Calculations on monoclinic Ge1 Mo1 Pt1 (No. 11) with HSE06 yield a formation energy from the elements of -0.26 eV/atom. With PET-OMAD-S (machine-learned potential), we obtain for orthorhombic Al5 As3 Ga1 P3 (No. 25) a formation energy from the elements of -0.47 eV/atom. With SevenNet-l3i5 (machine-learned potential), we obtain for monoclinic Hf1 Y4 Zn6 Zr1 (No. 12) a formation energy from the elements of -0.30 eV/atom. Calculations on tetragonal Li2 Se4 Sn1 Sr1 (No. 121) with LDA yield a formation energy from the elements of -1.16 eV/atom. Calculations on hexagonal Ge1 Ru6 Si2 (No. 189) with OFR2 yield a formation energy from the elements of -0.14 eV/atom. Calculations on rhombohedral B2 Ca1 O6 Y1 (No. 148) with rMS-RPBEl yield a formation energy from the elements of -2.62 eV/atom. With r2SCAN, we obtain for CdZn3Se4 (Pmm2) a formation energy from the elements of -0.82 eV/atom. Calculations on rhombohedral Hg4 Mg1 Se5 (No. 160) with PET-MAD-S 1.6 (machine-learned potential) yield a formation energy from the elements of -0.49 eV/atom.